{"compound": "cubic yttrium oxide", "system": "F dopant on an O site paired with a Hf dopant on an Y site, charge -2, spin 1, on the Y site with 6 O at a mean 2.28 Å, about C1 symmetry, nucleus: Y with 6 O at 2.23 to 2.39 Å, 3.8 Å from the atom with the most spin", "method": "r²SCAN on HSE06 geometries", "remark": "hardly checked against measurements for such a metal; the orbital term is left out, and may be large; the isotropic part lacks core polarization", "isotropic ⁸⁹Y hyperfine coupling a [MHz]": -10.0, "axial ⁸⁹Y hyperfine coupling b (A∥ = a + 2b) [MHz]": -1.54}